Calculated properties

| Compound | Space group | System | Functional | Remark | Result |
|---|---|---|---|---|---|
| bare Ru(0001) surface | - | reaction Ru(EtCp)2 → C14H17Ru* + H* (by C-H scission; Ru(EtCp)2 = bis(ethylcyclopentadienyl)ruthenium) at a full inhibitor layer of butanethiol (bound by BuSH → C4H9S* + ½ H2; 5.7 per nm²), in-plane cell area 1.57 nm² | rev-vdW-DF2//r²SCAN+rVV10 | not checked against measurements; a structure isn't fully relaxed; from a constrained structure, not a true saddle | transition-state energy relative to the separated reactants 4.97 eV; reaction barrier from the adsorbed state 5.47 eV; ΔE‡ shift of the TS level by the inhibitor (inhibited − uninhibited, best site on each) 6.81 eV |
| bare Mo(110) | - | reaction [O]* + Mo(CO)6 → [O]Mo(CO)5* + CO at a full inhibitor layer of butanoic acid (bound by nPrCOOH → C4H7O* + O* + ½ H2; 3.9 per nm²), less one molecule per cell,, 1.54 nm² cell | optB88-vdW//r²SCAN+rVV10 | not checked against measurements; other bonds change too | reaction energy from the separated reactants to the adsorbed products -1.21 eV; reaction energy between isolated reactants and isolated products -0.44 eV |
| Si-doped antipolar orthorhombic Pbca Hf₀.₅Zr₀.₅O₂ with 9.38% of the cation sites occupied by Si | - | zero stress, one Zr₁₅Hf₁₄Si₃O₆₄ special quasirandom structure (SQS) | HSE06 on r²SCAN+rVV10 geometries | not checked against measurements | energy of the highest filled state with respect to the polar Pca2_1 phase's, with the anions as the alignment reference 0.17 eV; ΔE_CBM vs polar Pca21 phase (anion alignment) -0.14 eV |
| NH₂/NH-terminated amorphous Si₃N₄ after structural rearrangement | - | recoil ejection of NH from the surface, 10.53 eV of recoil energy imparted along the outward normal to the entire NH moiety, attached via 2 N–Si bonds with its N lying 2.12 Å beneath the topmost atom, 1.16 nm² simulation cell, 0 K, single run | r²SCAN molecular dynamics | a learned potential made the glass | vertical displacement of NH at 4.76 fs 0.54 Å; vertical displacement of NH at 10.19 fs 1.06 Å; vertical displacement of NH at 16.77 fs 1.56 Å; vertical displacement of NH at 24.98 fs 2.06 Å; vertical displacement of NH at 33.95 fs 2.52 Å; vertical displacement of NH at 44.98 fs 3.01 Å |
| β-Ga₂O₃ | - | Sr_Ga defect, charge -1, on the Ga site with 6 O at 1.94 to 2.07 Å, atom: Ga with 4 O at 1.78 to 1.86 Å, 3.4 Å from the defect | r²SCAN ΔSCF | such values missed their lab check, which had only other elements | Ga 2p BE shift referenced to the same crystallographic site in the pristine host -0.50 eV; ΔEB(Ga 2p) relative to the perfect-crystal Ga site average -0.45 eV; initial-state component of the gallium 2p XPS chemical shift, referenced to the same crystallographic site in the defect-free host -0.49 eV; screening contribution to the Ga 2p binding-energy shift with respect to the corresponding site in the pristine crystal -0.01 eV |
| polar orthorhombic (Pca21) Hf0.5Zr0.5O2 with La on 6.25% of the cation sites and compensating vacancies on 1.56% of the O sites | - | (001) film at -1% biaxial strain, one quasi-random Hf15Zr15La2O63 cell | r²SCAN+rVV10 | - | mass density 8.206 g/cm³; effective polar phonon frequency ω_eff 303 1/cm |
| amorphous 3:1:2 indium-gallium-zinc oxide | - | O atom (bonded to 1 In, 1 Ga and 2 Zn; 3.84 Å from the defect) at an O vacancy holding two H (charge +2; as one H on metal and a hydroxyl; the missing O was bonded to 4 In; nearest metals In at 2.0 Å, In at 2.2 Å, In at 2.3 Å, In at 2.5 Å and Ga at 3.5 Å) | HSE06 on r²SCAN geometries | such values missed their lab check; a learned potential made the glass; includes a lasting rearrangement of the glass | electric quadrupole coupling constant C_Q of the O-17 nucleus 3.32 MHz |
| In₂O₃ with an amorphous structure | - | O atom (bonded to 4 In; 3.28 Å from the defect) at an O vacancy (charge 0; the missing O was bonded to 4 In; nearest metals In at 1.6 Å, In at 1.8 Å, In at 2.2 Å, In at 2.5 Å and In at 3.6 Å) | HSE06 on r²SCAN geometries | such values missed their lab check; a learned potential made the glass | electric quadrupole coupling constant C_Q of the O-17 nucleus 3.61 MHz |
| Al3Sc | Pm-3m | L12 structure, in tension along [100], other stresses relaxed | r2SCAN meta-GGA | past the first instability in r2SCAN | relative change in volume ΔV/V0 under 15% tensile strain 10.3 %; relative change in volume ΔV/V0 under 17.5% tensile strain 12.0 %; relative change in volume ΔV/V0 under 20% tensile strain 13.9 %; relative change in volume ΔV/V0 under 22.5% tensile strain 15.9 %; relative change in volume ΔV/V0 under 25% tensile strain 17.8 %; relative change in volume ΔV/V0 under 27.5% tensile strain 19.6 % |
| O vacancy in a stack of orthorhombic Hf0.5Zr0.5O2 between W(001) electrodes | - | in o-Hf₀.₅Zr₀.₅O₂, 4.0 Å from the electrode surface plane at interface 2, 1 Hf + 2 Zr site coordination, areal density 7.5×10¹³ cm⁻² | HSE06 hybrid DFT | one site in one model; unstable Bader basins | number of electrons donated to the metal gate by the defect, Bader partitioning -0.01 |
| aqueous conversion of [Mn(HO2)2(H2O)4]⁺ (octahedral, quintet, ligand bound by 2 O, protonated at O ×2) to [Mn(HO2)(H2O2)(OH)(H2O)3]⁺ (octahedral, quintet, ligand bound by 1 O and 1 OH, protonated at O ×2 and coordinated O) | - | balanced by liquid water; ligand, in any protonation state: peroxide | ωB97M-V/SMD//B3LYP-D4 with no outer waters | not checked against measurements | standard Gibbs energy change (ΔG°, 25 °C) 15.2 kJ/mol |
| B₄C | Cm | Tiᵢ defect | r2SCAN meta-GGA | - | Bader charge on Ti for defect charge state q = +4 1.72 e; Bader charge on Ti for defect charge state q = +3 1.53 e; Bader charge on Ti for defect charge state q = +2 1.62 e; Bader charge on Ti for defect charge state q = +1 1.48 e; Bader charge on Ti for defect charge state q = -1 1.34 e; Bader charge on Ti for defect charge state q = -2 1.37 e |
| amorphous 1:2:1 indium-gallium-zinc oxide | - | O atom (of a hydroxyl; neighbours Zn at 2.03 Å (which has 4 O), Zn at 2.05 Å (4 O), Zn at 2.17 Å (3 O); H at 0.966 Å; 0.97 Å from the defect) at an O vacancy holding two H (charge +2; as one H on metal and a hydroxyl; the missing O was bonded to 1 In, 2 Ga and 1 Zn; nearest metals Zn at 1.8 Å, In at 2.0 Å, Ga at 2.4 Å, Ga at 2.8 Å and Ga at 3.2 Å) | HSE06 on r²SCAN geometries | such values missed their lab check; a learned potential made the glass; includes a lasting rearrangement of the glass | electric quadrupole coupling constant C_Q of the O-17 nucleus -6.76 MHz; quadrupole asymmetry parameter η 0.27 |
| gaseous isopropoxodimethylaluminium dimer ([AlMe2(OiPr)]2) | - | O atom (bonded to C and 2 Al; one of 2 alike), one molecule in free space | r²SCAN ΔSCF on r²SCAN+rVV10 geometries | its lab check passed, but lacked some of these elements | O 1s CEBE (vs. vacuum, calibrated to one measured line) 537.76 eV; ΔEB(O 1s) relative to O bound to 2 H in H₂O(g) -2.14 eV; O 1s initial-state shift vs. O bound to 2 H in H₂O(g) 0.08 eV; final-state component ΔE_final of the O 1s shift from O bonded to 2 H in H₂O gas -2.22 eV |
| gaseous Rh(Me-amd)(C2H4)2 | - | name: (N,N'-dimethylacetamidinato)bis(ethylene)rhodium | ωB97X-D3(BJ) | - | energy of zero-point vibrations 6.587 eV |
| Al_3/H:Si(100)-(2×1), each dimer atom singly H-capped | - | lowest-energy motif found, surface reactions not excluded | rev-vdW-DF2 | the same calculation in r2SCAN+rVV10 missed its lab check; it reacts with the surface, and a lower structure may well be missing | per-atom dissociation energy of the supported cluster into isolated adatoms 1.08 eV; energy per atom relative to the bulk metal 1.06 eV; per-atom atomisation energy of the adsorbed cluster into gas-phase atoms, leaving the clean slab 2.28 eV |